Simulation summary

| formula | symmetry | method | result |
|---|---|---|---|
| InVSe<sub>2</sub> | No. 187 | DFT (r2SCAN) | C<sub>11</sub> 94.1 GPa; C<sub>12</sub> 25.3 GPa; C<sub>13</sub> 8.8 GPa; C<sub>33</sub> 103 GPa; C<sub>44</sub> 8.8 GPa |
| KCr<sub>4</sub>O<sub>8</sub> | No. 87 | r²SCAN+U | ω<sub>p</sub> 0.79 eV; rms Fermi velocity ⟨v_F²⟩^(1/2) 1.08 ×10⁵ m/s; resistivity–mean free path product (ρλ) 92.0 ×10⁻¹⁶ Ω m²; smallest intraband plasma frequency 0.63 eV; largest principal value of ω<sub>p</sub> 1.04 eV; best-axis ρλ 59.3 ×10⁻¹⁶ Ω m² |
| TlPdPu<sub>2</sub>S<sub>4</sub> | No. 63 | hybrid DFT (HSE06) | calculated energy band gap 0.00 eV |
| Ag4Zn5Ga2 | C2/m | DFT (r2SCAN) | N_4d(E<sub>F</sub>) of Ag in states/(eV·Ag atom) 0.036; N_3d(E<sub>F</sub>) of Zn in states/(eV·Zn atom) 0.006; N_4s(E<sub>F</sub>) of Ga in states/(eV·Ga atom) 0.090; N_4p(E<sub>F</sub>) of Ga in states/(eV·Ga atom) 0.32 |
| Mg<sub>5</sub>AgZn<sub>4</sub> | No. 123 | DFT (r2SCAN) | average Bader charge of Mg 1.54 e; average Bader charge of Ag -1.62 e; average Bader charge of Zn -1.53 e |
| Ni2TaAl | Fm-3m | DFT (r2SCAN) | C<sub>11</sub> 258 GPa; C<sub>12</sub> 188 GPa; C<sub>44</sub> 102 GPa |
| Ti<sub>2</sub>MoIr | No. 123 | DFT (r2SCAN) | resistivity–mean free path product along the worst axis 11.5 ×10⁻¹⁶ Ω m² |
| SrSnSi | No. 12 | DFT (r2SCAN) | reflectivity at 450 nm 48 %; reflectivity at 550 nm 47 %; reflectivity at 633 nm 44 %; reflectivity at 650 nm 44 % |
| SrCa<sub>2</sub>Pt<sub>7</sub>B<sub>2</sub> | No. 166 | DFT (r2SCAN) | width of the hyperbolic region 0.00 eV; mean imaginary dielectric constant ε₂ due to interband transitions at wavelengths of 800 to 2500 nm 45 |
| BaAg<sub>6</sub>Sb<sub>2</sub> | No. 123 | DFT (r2SCAN) | dip position in the reflection spectrum 630 nm; R<sub>min</sub> at the reflectivity dip 43 % |
| Ca<sub>3</sub>Ag<sub>4</sub>Ge<sub>4</sub> | No. 71 | DFT (r2SCAN) | N_3d(E<sub>F</sub>) of Ca in states/(eV·Ca atom) 0.36; N_4d(E<sub>F</sub>) of Ag in states/(eV·Ag atom) 0.11; N_4s(E<sub>F</sub>) of Ge in states/(eV·Ge atom) 0.024; N_4p(E<sub>F</sub>) of Ge in states/(eV·Ge atom) 0.72 |
| TiF<sub>4</sub> (titanium tetrafluoride) | No. 15 | r²SCAN+rVV10 | bulk/shear modulus ratio 1.60; longitudinal wave speed c<sub>L</sub> 3.37 km s⁻¹; shear-wave speed c<sub>s</sub> 1.97 km s⁻¹; average sound velocity 2.18 km s⁻¹; θ<sub>D</sub> 278 K; amorphous limit of the lattice thermal conductivity 0.74 W/m·K |
| C<sub>7</sub>H<sub>7</sub>CuINO<sub>2</sub> | No. 14 | r²SCAN+rVV10 | hole eff. mass (a direction) 1.5 m_0; hole effective mass m<sub>h</sub>* normal to the (001) plane 46 m_0 |
| Ca<sub>4</sub>Pt | No. 141 | DFT (r2SCAN) | V<sub>zz</sub>(Ca) -2.30 ×10²¹ V/m²; η of the EFG at Ca 0.42; absolute value of the nuclear quadrupole coupling constant of calcium 2.27 MHz; highest ν<sub>NQR</sub>(Ca) 0.478 MHz |
| HfZrO<sub>4</sub> (HZO) | No. 125 | DFT (r2SCAN) | average electron effective mass 0.91 m_0 |
| Rb<sub>2</sub>PbMgCl<sub>6</sub> | No. 225 | r²SCAN+rVV10 shifted to the HSE06 gap | long-wavelength index of refraction 1.76; optical permittivity ε<sub>opt</sub> 3.11; optical constant n at 589 nm 1.80; ν<sub>d</sub> 29; direct-transition absorption onset at α = 1 × 10⁴ cm⁻¹ 5.13 eV; calculated absorption edge offset above E<sub>g</sub> 0.34 eV |